Y2CoNiB2N2 (P-4m2) was studied in MACE-MPA-0 (machine-learned potential), where its second-order elastic constant C44 equals 95.84 GPa, its Poisson's ratio (Voigt–Reuss–Hill average) equals 0.276, its longitudinal wave speed cL in a polycrystal equals 7.026 km/s, its transverse sound velocity vt of the polycrystalline aggregate equals 3.909 km/s and its elastic-constant Debye temperature TD equals 576.8 K.